Computed values

Calculations on the TiCo5(100) surface (Cmmm, no. 65) (3.5 Å thick) with PBEsol+DMFT yield a long-time d-shell moment in the paramagnet (maximum over sites) of 1.232 μB, a highest instantaneous on-site magnetic moment of the d electrons of 1.721 μB and an effective mass enhancement of 3.999. Calculations on the (110) surface of CuSbS2 (C2/c) (4.9 Å film) with SOGGA (remark: doubtful: it includes the strain energy of another functional's geometry) yield a γ_surf of 0.11 J/m2. Calculations on the Hf2Ni(101) surface (I4/mcm, no. 140) (10.0 Å thick) with r2SCAN yield an average nearest-neighbor distance of 2.605 angstrom, a slab thickness d between the centres of the outermost atoms of 8.560 angstrom and a shortest interatomic distance d_min of 2.513 angstrom. Calculations on the Mg4La5Al(110) surface (P4/mmm, no. 123) (8.2 Å thick) with HSE12s yield a DOS within ~0.2 eV of EF of 0.766 states/eV per atom. With HISS, we obtain for a (010) slab of ZnSnO3 (zinc tin trioxide) (Pnc2, no. 30) (7.8 Å thick) an ionization potential of 7.24 eV. With r2SCAN, we obtain for a neutral vacant Si site (next to 2 Pd, 6 Sc and 1 Si) in Sc5Pd4Si6 (C2/m, no. 12) (30-atom supercell, referenced to the pure elements) an E_form of 3.10 eV. Calculations on the rhombohedral dysprosium oxide fluoride(0001) surface (6.3 Å thick) with PBEsol+SOC yield an E_vac − EF of 4.58 eV. Calculations on a neutral Ge-on-Sn antisite in SnSi3CGe3 (Pmm2, no. 25) (32-atom host supercell) with GFN1-xTB (tight binding) yield a DOS within ~0.4 eV of EF of 0.131 states/eV per atom. Calculations on a neutral vacant Ti site in Ti6PtAu (Pm-3, no. 200) (32-atom supercell, referenced to the pure elements) with AM05 (remark: doubtful: it includes the strain energy of another functional's geometry) yield an E_form of 2.76 eV. Calculations on a neutral P-on-Fe antisite in Ta4FeP (P4/mcc) (24-atom cell, from the pure elements) with r2SCAN yield an E_form of -2.81 eV. Calculations on TiNiGe (P-62m, no. 189) with PBEsol yield an elastic stiffness constant C33 of 260.5 GPa, an elastic stiffness constant C44 of 114.9 GPa and an isotropic Poisson ratio (VRH) of 0.288. With HISS, we obtain for a two-dimensional crystal of MoSTe a calculated widest gap in the density of states around EF of 1.792 eV and a calculated HOMO-LUMO energy gap ΔEHL of 1.792 eV. Calculations on LaNiBN (P4/nmm, no. 129) with r2SCAN yield a calculated bandgap of 0.00 eV. When LaNiBN (P4/nmm) is measured, the band gap is 0 eV (a metal, no gap). With rev-vdW-DF2, we obtain for the (11-20) surface of LaZrPd2Sb2 (P-3m1) (9.1 Å film) an E_vac − EF of 3.86 eV. Calculations on an As dopant on a P site (site 5 of 5) in InGa2B2P5 (R3m, no. 160) (1 in every 15 substituted) with HSE06 (remark: doubtful: it includes the strain energy of another functional's geometry) yield a substitution energy E_sub of 0.60 eV. Calculations on Ti6W3CoNi2 (Cmmm, no. 65) with r2SCAN (remark: doubtful: the cells may be in different spin or electronic states, so their differences needn't come from the stated change) yield an incompressibility of 185 GPa.